Simulation summary

Q: What does binary-encounter-Bethe (BEB) theory on G0W0 levels//ωB97X-D3(BJ) give for gaseous InMe(SiH3) (name: methyl(silyl)indium) (remark: not checked against measurements)?
A: The position of the maximum in the electron ionisation cross-section is 62 eV.

Q: What does binary-encounter-Bethe (BEB) theory on G0W0 levels//ωB97X-D3(BJ) give for gaseous GaI2 (name: gallium diiodide) (remark: not checked against measurements)?
A: The position of the maximum in the electron ionisation cross-section is 54 eV.

Task: estimate the binary-encounter-Bethe (BEB) theory on G0W0 levels//ωB97X-D3(BJ) result for gaseous Se(OMe) (name: methoxoselenium) (remark: not checked against measurements).
Answer: position of the maximum in the electron ionisation cross-section 70 eV

Task: estimate the binary-encounter-Bethe (BEB) theory on G0W0 levels//ωB97X-D3(BJ) result for gaseous AsBr3 (name: arsenic tribromide) (remark: not checked against measurements).
Answer: position of the maximum in the electron ionisation cross-section 59 eV

Q: What does binary-encounter-Bethe (BEB) theory on G0W0 levels//ωB97X-D3(BJ) give for gaseous P(NH2)(NHtBu)2 (name: aminobis(tert-butylamino)phosphine) (remark: not checked against measurements)?
A: The position of the maximum in the electron ionisation cross-section is 72 eV.

Task: estimate the binary-encounter-Bethe (BEB) theory on G0W0 levels//ωB97X-D3(BJ) result for gaseous TeF4 (name: tellurium tetrafluoride) (remark: not checked against measurements).
Answer: position of the maximum in the electron ionisation cross-section 108 eV

Q: What does binary-encounter-Bethe (BEB) theory on G0W0 levels//ωB97X-D3(BJ) give for gaseous Se(NEt2)(OH) (name: (diethylamido)(hydroxo)selenium) (remark: not checked against measurements)?
A: The position of the maximum in the electron ionisation cross-section is 73 eV.

Task: estimate the binary-encounter-Bethe (BEB) theory on G0W0 levels//ωB97X-D3(BJ) result for gaseous guan (name: the neutral radical of the N,N'-diisopropyl-2-dimethylamidoguanidinato ligand) (remark: not checked against measurements).
Answer: position of the maximum in the electron ionisation cross-section 74 eV

Task: estimate the binary-encounter-Bethe (BEB) theory on G0W0 levels//ωB97X-D3(BJ) result for gaseous SiOFBr (name: bromofluorooxosilicon) (remark: not checked against measurements).
Answer: position of the maximum in the electron ionisation cross-section 82 eV

Q: What does binary-encounter-Bethe (BEB) theory on Hartree-Fock orbitals with an ωB97M-V threshold give for gaseous As(NH2)(NHtBu)2 (name: aminobis(tert-butylamino)arsine) (remark: not checked against measurements)?
A: The position of the maximum in the electron ionisation cross-section is 76 eV.

Q: What does binary-encounter-Bethe (BEB) theory on G0W0 levels//ωB97X-D3(BJ) give for gaseous ZnMeEt (name: ethyl(methyl)zinc) (remark: not checked against measurements)?
A: The position of the maximum in the electron ionisation cross-section is 77 eV.

Task: estimate the binary-encounter-Bethe (BEB) theory on G0W0 levels//ωB97X-D3(BJ) result for gaseous tBuF (name: tert-butyl fluoride) (remark: not checked against measurements).
Answer: position of the maximum in the electron ionisation cross-section 82 eV

Task: estimate the binary-encounter-Bethe (BEB) theory on G0W0 levels//ωB97X-D3(BJ) result for gaseous Si(OH)(OtBu) (name: (tert-butoxo)(hydroxo)silicon) (remark: not checked against measurements).
Answer: position of the maximum in the electron ionisation cross-section 76 eV

Task: estimate the binary-encounter-Bethe (BEB) theory on G0W0 levels//ωB97X-D3(BJ) result for gaseous SnClI3 (name: chlorotriiodotin) (remark: not checked against measurements).
Answer: position of the maximum in the electron ionisation cross-section 56 eV

Q: What does binary-encounter-Bethe (BEB) theory on G0W0 levels//ωB97X-D3(BJ) give for gaseous SiCl3(OSiH3) (name: trichloro(siloxy)silane) (remark: not checked against measurements)?
A: The position of the maximum in the electron ionisation cross-section is 72 eV.

Task: estimate the binary-encounter-Bethe (BEB) theory on G0W0 levels//ωB97X-D3(BJ) result for gaseous GaMe2F (name: fluorodimethylgallium) (remark: not checked against measurements).
Answer: position of the maximum in the electron ionisation cross-section 84 eV

Q: What does binary-encounter-Bethe (BEB) theory on G0W0 levels//ωB97X-D3(BJ) give for gaseous Zn(acac) (name: (acetylacetonato)zinc) (remark: not checked against measurements)?
A: The position of the maximum in the electron ionisation cross-section is 84 eV.

Task: estimate the binary-encounter-Bethe (BEB) theory on G0W0 levels//ωB97X-D3(BJ) result for gaseous SnEt3Cl (name: chlorotriethyltin) (remark: not checked against measurements).
Answer: position of the maximum in the electron ionisation cross-section 68 eV

Task: estimate the binary-encounter-Bethe (BEB) theory on G0W0 levels//ωB97X-D3(BJ) result for gaseous GeMeBr (name: bromo(methyl)germanium) (remark: not checked against measurements).
Answer: position of the maximum in the electron ionisation cross-section 59 eV

Task: estimate the binary-encounter-Bethe (BEB) theory on G0W0 levels//ωB97X-D3(BJ) result for gaseous P(NH2)2 (name: diamidophosphorus) (remark: not checked against measurements).
Answer: position of the maximum in the electron ionisation cross-section 68 eV

Task: estimate the binary-encounter-Bethe (BEB) theory on G0W0 levels//ωB97X-D3(BJ) result for gaseous Te(iPr)Cl (name: chloro(isopropyl)tellurium) (remark: not checked against measurements).
Answer: position of the maximum in the electron ionisation cross-section 64 eV

Q: What does binary-encounter-Bethe (BEB) theory on G0W0 levels//ωB97X-D3(BJ) give for gaseous SiF2(SMe) (name: difluoro(methanethiolato)silicon) (remark: not checked against measurements)?
A: The position of the maximum in the electron ionisation cross-section is 80 eV.

Task: estimate the binary-encounter-Bethe (BEB) theory on G0W0 levels//ωB97X-D3(BJ) result for gaseous CH2(SiMe3)2 (name: bis(trimethylsilyl)methane) (remark: not checked against measurements).
Answer: position of the maximum in the electron ionisation cross-section 68 eV

Q: What does binary-encounter-Bethe (BEB) theory on G0W0 levels//ωB97X-D3(BJ) give for gaseous SnFCl2 (name: dichlorofluorotin) (remark: not checked against measurements)?
A: The position of the maximum in the electron ionisation cross-section is 73 eV.